Simulation summary

Q: What does r2SCAN give for MgHf4Co5 (#123)?
A: The volume per atom is 16 Å3/atom.

Task: estimate the r2SCAN result for Ti6AuZn5 (#65).
Answer: electronic DOS at the Fermi energy 0.49 per eV per atom

Task: estimate the r2SCAN+U+rVV10 result for NiSe2O5 (nickel(II) diselenite) (#15).
Answer: largest on-site spin moment (sphere-integrated) 1.68 μB and total energy of the lowest non-AM ordering minus that of the lowest AM ordering -1.3 meV per magnetic atom

Q: What does r2SCAN+U give for Li6VCl8 (#225)?
A: The largest on-site spin moment (sphere-integrated) is 2.49 μB.